We ran PBEsol on Ca_Mg (site 1 of 4) in Mg9In2Al in No. 123 (1 in 36) and found that its substitution energy E_sub is -0.12 eV. We ran HSE06 on Ge_Sb in ordered Ga0.5Al1.5NSb in No. 35 (1 in 8) and found that its substitution energy E_sub is 0.36 eV. We ran optB86b-vdW on Si_In in chalcopyrite AgInSe2 (1 in 10) (remark: doubtful: it includes the strain energy of another functional's geometry) and found that its substitution energy E_sub is 1.18 eV. We ran rVV10 on Sn_In (site 1 of 2) in In3Te4 in No. 166 (1 in 12) (remark: doubtful) and found that its substitution energy E_sub is 0.08 eV. When Ga_B in YB6 in No. 221 (1 in 24) is calculated with OFR2 (remark: doubtful: it includes the strain energy of another functional's geometry), the substitution energy E_sub is 3.17 eV. When Zr_Y (14-fold site) in Y6RuIn2 in No. 157 (1 in 18) is calculated with PET-OMat-S (machine-learned potential), the substitution energy E_sub is 0.06 eV. When Ta substituting for Nb in ZrNbAlC in P63mc (1 in 8) is calculated with HSE06, the substitution energy E_sub is -0.03 eV. We ran r2SCAN on Zn_In in Rb2NaInI4 in No. 10 (1 in 4) and found that its substitution energy E_sub is 1.50 eV.